Simulation summary

Task: estimate the rev-vdW-DF2 result for the surface step MoOCl₃* + B* → MoOCl₂* + BCl* on an Mo(110) slab carrying 23.2 preadsorbed B atoms per nm² (surface cell area 1.12 nm²).
Answer: TS Mo···Cl distance (bond cleavage) 2.72 angstrom, Cl-B separation at the saddle point for the nascent bond 2.15 angstrom, ν‡ (magnitude of the imaginary frequency, fixed slab) 126 cm⁻¹, Q_ads^TS (Bader, net) -1.36 e and ZPVE correction to the forward barrier height -0.05 eV

Q: What does r2SCAN+rVV10 give for acetylacetone (enol) adsorbed on bare α-Al2O3(1-102) (coverage 0.82 per nm², intact) (remark: at best metastable, as a reacted form is lower in r2SCAN+rVV10)?
A: The substrate deformation energy E_def,sub is 0.31 eV, the distortion energy of the adsorbate, E_dist,ads is 0.18 eV, the adsorbate-surface interaction energy relative to the deformed fragments is -2.63 eV and the adsorption energy contribution from nonlocal vdW correlation is -0.52 eV.